## t-hafnium(IV) oxide, iron interstitial (Fe_i)
DD-RSH-CAM results
remark: a lower state may be missing; this method missed its lab check on levels
0–0 transition energy for electron capture starting from charge state +3: 3.71 eV
d_FC (electron capture, initial charge state +3): 1.52 eV
average phonon energy ⟨ħω⟩ for electron trapping at a defect of charge +3: 66 meV
S (Huang–Rhys, lower bound) for e⁻ capture at q = +3: 23.2
configuration-coordinate crossing-point barrier for electron capture by the +3 charge state: 0.79 eV
emission peak energy for radiative electron capture in charge state +3: 2.19 eV

## amorphous AlOF, reaction Al* + 3 F* + 2 pyridine(g) → Al vacancy + AlF3(py)2(g) (py = pyridine) at a top Al atom (originally bonded to 4 F and 2 O), in a rebuilt form of the surface, 1.39 nm² cell
ωB97M-V//r²SCAN+rVV10 results
remark: not checked against measurements; one site of one small amorphous model
energy of the overall reaction per atom removed: 2.62 eV

## polar orthorhombic (Pca21) Hf0.5Zr0.5O2 with Ce on 12.5% of the cation sites, (001) film at -2% biaxial strain, one quasi-random Hf14Zr14Ce4O64 cell, single domain, axis 1 the long one and 3 along the polarization as counted from fluorite
r²SCAN+rVV10 results
clamped-ion piezoelectric constant e33: 0.67 C m⁻²
e33^int: -1.65 C m⁻²
unrelaxed-ion elastic constant C33: 445 GPa

## N2 interstitial in melt-quenched amorphous InGaZnO4 (quench rate: 3 K/ps), E_C − E_F = 0 eV, reference: N2(g)
HISS results
remark: a learned potential made the glass; not checked against measurements; without dispersion
site-to-site spread (1σ) in formation energy next to voids for charge state 0: 0.29 eV

## a free-standing (011) film of 3 cation layers cut from monoclinic (P21/c) ZrO2, bare
r²SCAN+rVV10 results
remark: not checked against measurements
mean bond distance from O to its 2 nearest-neighbor cations at the surface where the vacuum level is higher: 1.99 Å
average Bader charge of 2-fold cation-coordinated oxygen at the higher-vacuum-level surface: -1.24 e
mean bond distance from O to its 3 nearest-neighbor cations at the surface where the vacuum level is higher: 2.13 Å
average Bader charge of 3-fold cation-coordinated oxygen at the higher-vacuum-level surface: -1.33 e

## F_O defect in a-In-Zn-O (In/Zn = 1/1), at an O site originally bonded to Zn at 1.96 Å, In at 2.09 Å, In at 2.14 Å, Zn at 2.22 Å, Fermi level at the conduction band minimum, against ½F2 and ½O2
DFT (r2SCAN) results
remark: a learned potential made the glass; not checked against measurements; one site in one model
formation energy in charge state +1: -1.83 eV

## amorphous InGaO_x (In/Ga = 1/1), Ga atom (bonded to 5 O; 3.26 Å from the defect) at an O vacancy (charge 0; the missing O was bonded to 2 In and 1 Ga; nearest metals In at 1.8 Å, In at 2.3 Å, Ga at 3.0 Å, Ga at 3.1 Å and Ga at 3.3 Å)
HSE06 on r²SCAN geometries results
remark: such values missed their lab check; a learned potential made the glass
⁷¹Ga QCC (C_Q): 19.8 MHz

## anatase TiO2:B (2 B replacing Ti, 1 O vacancy, 8-formula-unit cell), lowest-energy configuration found, zero stress
r²SCAN+rVV10 results
remark: this method missed its lab check; the rutile cell is probably only metastable; the anatase cell is probably only metastable; these methods wrongly put other TiO2 phases below rutile
ΔE vs. rutile: -48.3 meV per formula unit

## clean GaAs(001)-c(4×4)β, reaction HCl(g) → Cl* + H* (dissociative adsorption) at the two atoms of one dimer (bare As and bare As), the dimer is the middle one of its block, 1.28 nm² cell
transition-state theory on HSE06-D3(BJ)//r²SCAN+rVV10 results
remark: r2SCAN+rVV10 missed its lab check on barriers
log rate (base 10, s⁻¹ per free site) with the gas at 1 Torr as the initial state, at 400 °C: -2.4
log rate (base 10, s⁻¹ per free site) with the gas at 1 Torr as the initial state, at 550 °C: -1.4
log rate (base 10, s⁻¹ per free site) with the gas at 1 Torr as the initial state, at 700 °C: -0.6
log10 of the surface reaction rate constant in s⁻¹, starting from the adsorbed state, at 400 °C: 4.9

## fluorinated wurtzite ZnO(10-10), with 11.9 F per nm², band of the antisymmetric Zn-F stretch of F bonded to two Zn (mixed with the antisymmetric Zn-O stretch of O bonded to four Zn; the lower in wavenumber of 2 such; 4 modes per cell), simulation cell of 1.3 nm²
DFT (PBEsol) results
average length of the bonds undergoing the stretching vibration: 1.942 Å

## amorphous SiBCN with 8% H (modelled as Si28B24N54C8H10), reaction B-C + H2 → B-H + H-C of one molecule with one B-C bond, at one 1.42 Å bond picked for a low product, with the attacked B bonded to 1 N and 1 C, and the leaving C to 1 B and 2 Si at angles of 117° and 125° to the bond, before the molecule comes
r²SCAN+rVV10 results
remark: the glass is a bond-switching model
Bader charge on B at the site of attack: 2.06 e
Bader effective charge of the departing C atom: -2.62 e

## second transition state in the aqueous cleavage of the B-O bond of B(OH)2-OSi(OH)3 (a cluster model of borosilicate glass) by water (helped by acetic acid), 3 further explicit waters, etchant at 1 mol/L, associative path; at this point: 2 H transfers
B3LYP-D4/C-PCM results
B-O bond distance (bond to the leaving group): 1.559 Å
imaginary frequency magnitude: 840 cm⁻¹

## BCl3 adsorbed on Mo(321)
RPBE//rev-vdW-DF2 results
remark: the same calculation in rev-vdW-DF2 missed its lab check on binding energies; some starts fell apart, so it may be short-lived
harmonic Gibbs free energy of adsorption at 10 Pa and 200 °C: -0.07 eV
harmonic Gibbs free energy of adsorption at 10 Pa and 300 °C: 0.17 eV
harmonic Gibbs free energy of adsorption at 10 Pa and 400 °C: 0.41 eV

## α-cristobalite SiO2(101) surface with 4.9 single silanol groups per nm², band of the bend of OH bonded to Si (mixed with the motion of the slab's own bonds; the higher in wavenumber of 2 such; one mode per cell) at the reacting site before the step O-H* + SiH3(NiPr2) → O-SiH3* + HNiPr2, simulation cell of 1.6 nm²
r²SCAN+rVV10 results
contribution of the assigned motion to the band: 71 %

## amorphous InGaZnO_x (In/Ga/Zn molar ratio 4/1/1), O atom (neighbours Ga at 1.86 Å (which has 4 O), Zn at 2.12 Å (4 O), In at 2.16 Å (5 O), Zn at 2.18 Å (4 O); 2.54 Å from the defect) at an O vacancy (charge +2; the missing O was bonded to 1 In, 1 Ga and 2 Zn; nearest metals In at 2.3 Å, Zn at 2.4 Å, Zn at 2.5 Å, Ga at 3.1 Å and Zn at 3.2 Å)
DFT (r2SCAN) results
remark: not checked against measurements; a learned potential made the glass; includes a lasting rearrangement of the glass; without the cell's charged background, about 0.2 eV higher per unit of positive charge; with the core hole its sign may differ
initial-state O 1s binding energy relative to the average for oxygen in the defect-free film: 0.84 eV
initial-state ΔBE(O 1s) vs. the same atom without the defect: 1.10 eV

## gas-phase reaction TaF4(OEt) → TaF4 + OEt
CCSD(T)//PBE0-D3(BJ) results
remark: not checked against measurements
bond dissociation enthalpy (BDE) at 298 K: 458.4 kJ mol⁻¹

## amorphous InGaZnO_x (In/Ga/Zn molar ratio 1/2/1), Zn atom (with a share of the trapped electrons; neighbours O at 1.95, 1.99 and 2.07 Å; nearest metal In at 2.67 Å; 1.75 Å from the defect) at an O vacancy holding one H (charge -1; as H on metal; the missing O was bonded to 3 Ga; nearest metals In at 1.6 Å, Zn at 1.7 Å, In at 2.6 Å, Ga at 2.7 Å and Zn at 3.9 Å)
HSE06 on r²SCAN geometries results
remark: such values missed their lab check; a learned potential made the glass; metals trap two of the electrons, and in HSE06 such forms are almost never as stable as charge +1
⁶⁷Zn NQCC (C_Q): 17.3 MHz
EFG asymmetry parameter η: 0.26

## EtCp adsorbed on Al/Co-terminated CoAl(110)
optB88-vdW//rev-vdW-DF2 results
remark: the same calculation in rev-vdW-DF2 missed its lab check
formation energy ΔE_f with respect to gaseous CH4 and H2: 5.67 eV

## wz-GaN with a cation-site Y concentration of 8.33%, (0001) film with ε_xx = ε_yy = 0% in the film plane, one Ga44Y4N48 SQS supercell, all dipoles reversed together via the layered hexagonal structure
DFT (r2SCAN) results
remark: the same calculation in r2SCAN+rVV10 missed its lab check; real films switch at far lower fields
intrinsic coercive field from the maximum slope of the switching path, forward: 40.7 MV/cm
intrinsic switching field from the maximum slope of the energy path, backward: 40.7 MV/cm

## Sc-doped antipolar orthorhombic Pbca Hf0.5Zr0.5O2 with 6.25% Sc on the cation sites and 1.56% charge-compensating O vacancies on the O sites, epitaxially strained to the (111) plane of the polar phase at -3% biaxial strain, in its own lowest-energy orientation, single Hf15Zr15Sc2O63 SQS
r²SCAN+rVV10 results
V per cation: 32.20 Å^3
average in-plane stress (positive = tensile, negative = compressive): -12.7 GPa

## β-Si3N4(0001) with 6.0 NH2 and 6.0 NH per nm², band of the antisymmetric N-H stretch of weakly hydrogen-bonded NH2 bonded to Si (3 modes per cell) at the reacting site after the step N-H* + SiMe3(NMe2) → N-SiMe2(NMe2)* + CH4, 1.5 nm² cell
r²SCAN+rVV10 results
remark: such values missed their lab check in r2SCAN+rVV10; the product may have lower forms; rough for a hydrogen-bonded group
anharmonic wavenumber estimated from a Morse potential: 3444 cm⁻¹

## wolfram (space group Im-3m, No. 229), freestanding (110) thin film (t = 2.24 nm), thickness 10 ML, temperature 300 K, current direction [1-1-1]
RPBE on rescaled r²SCAN geometries results
remark: not checked against measurements
Sharvin conductance per unit width: 28.4 G₀/nm
Sharvin conductance per unit cross section G_Sh/A: 0.973 ×10¹⁵ S/m²
conductance per unit cross section relative to bulk in the ballistic limit: 1.13
σ/σ_bulk (same constant τ): 0.948

## gas-phase ion-pair formation e⁻ + C2H3F → CH2=CF⁺ + H⁻ + e⁻, parent molecule: fluoroethylene
r²SCAN-D4//ωB97X-D3(BJ) results
remark: not checked against measurements
0 K thermochemical limit for the reaction: 12.73 eV

## single ruthenium adatom on Cu(111) whose surface layer is a quarter W
DFT (PBEsol) results
remark: the added element's arrangement is assumed
distance to the closest Cu atom at the transition state for the easiest surface hop: 2.30 Å
adatom height at the transition state of the easiest hop, relative to the clean surface's outermost atom: 1.43 Å
Bader charge at the transition state of the lowest-barrier hop: -0.25 e
magnitude of the Hirshfeld atomic spin population N↑ − N↓ of the adatom at the easiest hop's saddle point: 0.14 μB